{"formula": "LaKN2H2", "sg": "I4/mcm", "xc": "HSE06", "magnetic moment [μB per atom]": 0.00}